{"compound": "Sc2Hf2BiAs", "space_group": "No. 74", "method": "GGA-PBEsol", "near-Fermi-level density of states (DOS, window half-width ≈ 0.4 eV) [states/eV per atom]": 0.795, "mixing enthalpy with respect to P4/nmm ScHfBi and P4/nmm ScHfAs [meV atom⁻¹]": 45.73}
{"compound": "Ta2TiNb12", "space_group": "No. 87", "method": "r²SCAN", "near-Fermi-level density of states (DOS, window half-width ≈ 0.4 eV) [states/eV per atom]": 1.381, "mixing enthalpy with respect to I4/m TiNb4 and I4/m TaNb4 [meV atom⁻¹]": 0.852}
{"compound": "V3CoNi2Si3", "space_group": "No. 156", "method": "r²SCAN", "near-Fermi-level density of states (DOS, window half-width ≈ 0.4 eV) [states/eV per atom]": 0.790}
{"compound": "V5S4", "space_group": "I4/m", "system": "Br substituting for S, 1 in 12", "method": "GGA-PBEsol", "near-Fermi-level density of states (DOS, window half-width ≈ 0.4 eV) [states/eV per atom]": 0.648}
{"compound": "TiSn2PtSe8", "space_group": "No. 10", "system": "neutral antisite selenium on the tin sublattice (site 2 of 2), cell size N_atoms = 24", "method": "SOGGA11", "near-Fermi-level density of states (DOS, window half-width ≈ 0.4 eV) [states/eV per atom]": 0.187}
{"compound": "CaF2-type PtGa2", "method": "N12", "remark": "doubtful", "near-Fermi-level density of states (DOS, window half-width ≈ 0.4 eV) [states/eV per atom]": 0.359}
{"compound": "IrGaO4", "space_group": "No. 109", "system": "neutral interstitial oxygen, cell size N_atoms = 24", "method": "LDA", "near-Fermi-level density of states (DOS, window half-width ≈ 0.4 eV) [states/eV per atom]": 0.441}
{"compound": "VCrIr6", "space_group": "P-6m2", "system": "neutral V-on-Ir antisite (site 1 of 2), 24-atom cell", "method": "LDA", "near-Fermi-level density of states (DOS, window half-width ≈ 0.4 eV) [states/eV per atom]": 0.737}
{"compound": "Ba8Rh3Ag", "space_group": "R-3m", "system": "neutral Ba interstitial, 24-atom cell", "method": "HSE12", "near-Fermi-level density of states (DOS, window half-width ≈ 0.4 eV) [states/eV per atom]": 0.530}
{"compound": "PdBiTe", "space_group": "P213", "system": "neutral H interstitial, 24-atom cell", "method": "SCAN+rVV10", "near-Fermi-level density of states (DOS, window half-width ≈ 0.4 eV) [states/eV per atom]": 0.412}
{"compound": "NbNiSn", "space_group": "No. 194", "system": "neutral antisite tin on the niobium sublattice, cell size N_atoms = 36", "method": "r²SCAN", "near-Fermi-level density of states (DOS, window half-width ≈ 0.4 eV) [states/eV per atom]": 0.680}
{"compound": "TiAg2Al", "space_group": "No. 225", "method": "r2SCAN+rVV10", "near-Fermi-level density of states (DOS, window half-width ≈ 0.4 eV) [states/eV per atom]": 0.597}